r²SCAN on HSE06 geometries run on 4H-SiC in No. 186, vanadium-for-silicon substitution paired with a carbon vacancy defect, 4H polytype, charge +1, spin 1, on the hexagonal site of C and the hexagonal site of Si, about C3v symmetry, nucleus: Si with 4 C at 1.88 to 1.89 Å, 3.28 Å from the atom with the most spin, mean of 3 alike (remark: the isotropic part lacks core polarization) finished: isotropic HFCC of ²⁹Si = -9.34 MHz, anisotropic ²⁹Si hyperfine constant b (A∥ = a + 2b) = -0.72 MHz
PBEsol on HSE06 geometries run on Si, substitutional sulfur atom paired with hydrogen in an interstitial position, charge 0, spin 1/2, about C3v symmetry, nucleus: Si with 4 Si at 2.35 to 2.36 Å, 3.86 Å from the atom with the most spin, mean of 3 alike (remark: the cell is far too small for this state; the isotropic part lacks core polarization) finished: isotropic HFCC of ²⁹Si = -21.3 MHz, anisotropic ²⁹Si hyperfine constant b (A∥ = a + 2b) = -0.50 MHz